crystal  space group  functional  Debye temp. [K]  experimental value
monoclinic NaO4V2  C2/c  HSEsol  387  -
TlGaTe2  I4/mcm  HSEsol  161  Debye temperature = 155 K (TlSe type)